DFT results

r2SCAN gives SeTe$_2$Zn$_3$ (No. 44) (remark: no self-trapped carrier was found) a STH binding energy of 0.00 eV.